Simulation summary

- rhombohedral ZrSi5N8 (R-3m): DFT (LDA) theoretical smallest direct gap 1.455 eV